Crystal, Case, Theory, Remark, Result
an O vacancy near the interface of amorphous Al2O3 on amorphous SiO2, "1.2 Å into the amorphous Al2O3 from interface 1, total charge 0, reaction: the O vacancy + H2 → 2 H on its cations", r2SCAN + transition-state theory with a kT/h prefactor, one path at one site in one model; not checked against measurements, log10 of the zero-point-corrected forward rate per second (at 125 °C) 10.7; log10 of the zero-point-corrected forward rate per second (at 400 °C) 11.8; log10 of the zero-point-corrected reverse rate per second (at 125 °C) -20.4; log10 of the zero-point-corrected reverse rate per second (at 400 °C) -6.6
"amorphous SiBCN (hydrogen content 8 at.%, cell composition Si28B24N54C8H10)", "reaction B-N + H2O → B-OH + H-N of one molecule with one B-N bond, reaction at one typical bond 1.49 Å long, with 2 N and 1 C around the attacked boron and 1 B and 2 Si around the outgoing nitrogen, whose remaining bonds lie 104° and 129° from the reacting bond", rev-vdW-DF2 on r2SCAN+rVV10 geometries, the same calculation in r2SCAN+rVV10 missed its lab check on reaction energies; the glass is a bond-switching model; this glass's gap and easiest reactions may be those of defects, "reaction energy (from the free gas and the empty glass, negative if favourable) -0.67 eV"
gaseous ZnMe(SiCl3), name: methyl(trichlorosilyl)zinc, ωB97M-V//ωB97X-D3(BJ), -, change in the cation's energy on relaxing from the neutral's geometry -0.54 eV
gas-phase reaction [AlMe2F]2 → 2 AlMe2F, -, a collision-limit estimate on ωB97M(2)//PBE0-D3(BJ), not checked against measurements, log10 of an upper bound on the high-pressure rate constant in s⁻¹ (200 °C) 0.9; log10 of an upper bound on the high-pressure rate constant in s⁻¹ (300 °C) 4.3; log10 of an upper bound on the high-pressure rate constant in s⁻¹ (400 °C) 6.7